First-principles data

Q: What does rev-vdW-DF2 give for the reaction H2* → 2 H* on Si-terminated tetragonal WSi2(112) precovered with 8.0 Cl per nm² (in-plane cell area 1.24 nm²) (remark: the layer has a lower arrangement that the search missed; the surface itself rearranges; may include a further rebuilding of the surface; the saddle is mainly another motion than the bond's breaking)?
A: The dTS(H–H) of the breaking bond is 0.77 angstrom, the imaginary frequency of the transition state (magnitude, rigid slab) is 378 cm^-1, the net adsorbate charge at the transition state from Bader analysis is -0.01 e and the zero-point energy correction to the forward activation energy is 0.04 eV.

Task: estimate the rev-vdW-DF2 result for H2_ad → 2 H_ad on Rh(211) with a preadsorbed O layer of 7.5 atoms nm⁻² (in-plane cell area 1.07 nm²).
Answer: dTS(H–H) of the breaking bond 1.20 angstrom, imaginary frequency of the transition state (magnitude, rigid slab) 553 cm^-1, net adsorbate charge at the transition state from Bader analysis -0.01 e and zero-point energy correction to the forward activation energy -0.05 eV